GAM run on Hg₄MgZnSe₄Te₂ (C222) finished: formation energy per atom = -0.2 eV/atom
r2SCAN+D3(BJ)-ATM run on Sb₂OSSe (C2/m) finished: electron effective mass = 0.31 m_e